DFT results

According to GW (G0W0 from LDA), ordered Sn0.5Si0.5O2 (Cmmm, orthorhombic) (on the lattice of TiSiO4) has a calculated Eg^dir of 5.600 eV. At the SevenNet-l3i5 (machine-learned potential) level, Mg4CI4 (I4/mmm, tetragonal) (remark: doubtful: it relaxed to a cell whose proportions differ from the given one's by over 8%) shows a formation enthalpy of -0.32 eV/atom. According to DFT (LDA), ordered Si2.5Ge0.5C2 (P3m1, trigonal) has a V/N of 12.1 A^3/atom. According to RPBE, Ag2CuBi (P3m1) has an average DOS within approximately ±0.2 eV of the Fermi level of 0.377 states/eV per atom. At the rev-vdW-DF2 level, SnMo3Se2Te6 (Cm) shows a formation enthalpy of -0.16 eV/atom. According to DFT-PBE, Eu2HgAl (Fm-3m) has a formation enthalpy of -0.40 eV/atom. According to DFT-PBE, ordered SrS0.25Se0.75 (R-3m, rhombohedral) (-0.5% uniaxial strain along [11-20]) has a hole effective mass (harmonic mean over directions) of 0.464 mₑ, a strain energy per atom of 0.170 meV atom⁻¹ and an axial stress under uniaxial loading (tensile positive) of -0.317 GPa. According to DFT-PBE, ordered YGaAl0.5In0.5N3 (P1, triclinic) (P1 order with 50% unlike pairs) has a configurational energy relative to the ordered P1 structure containing 71% unlike pairs of -4.325 meV atom⁻¹. According to PBE+D3(BJ), SrAl4 (I4/mmm) has an average DOS within approximately ±0.2 eV of the Fermi level of 0.252 states/eV per atom. At the rev-vdW-DF2 level, PdReS4 (P2/m, monoclinic) (on the lattice of PtReS4) shows an average DOS within approximately ±0.2 eV of the Fermi level of 0.594 states/eV per atom. According to DFT (LDA), ordered GaTe0.25Se0.25S0.5 (P3m1, trigonal) has a formation enthalpy of -0.53 eV/atom. At the rigid-ion Morse (force field) level, Co2CrFe3O8 (R-3m, rhombohedral) (-1.5% biaxial strain in the (0001) plane) shows a V/N of 10.2 A^3/atom. According to HSE06@PBE, Sr2ZnMoO6 (Fm-3m) (at 2.5 GPa) has a calculated Eg^dir of 4.122 eV. According to DFT-PBEsol, SrV2P4O14 (P-1, triclinic) (-0.75% uniaxial strain along [010]) has a maximum distance from V to its first-shell neighbors of 2.089 Å and a strain averaged over the two transverse directions of 0.476 %. According to DFT-PBE, Sm2Ru15Co2 (R-3m, rhombohedral) has a V/N of 15.7 A^3/atom. At the GFN1-xTB (tight binding) level, GaB4N3P2 (R3m) shows a hole effective mass (harmonic mean over directions) of 0.394 mₑ, a modulus of rigidity (Hill average) of 113.3 GPa, an E_Hill of 283.8 GPa, a second-order elastic constant C11 of 314.1 GPa and a second-order elastic constant C12 of 127.6 GPa.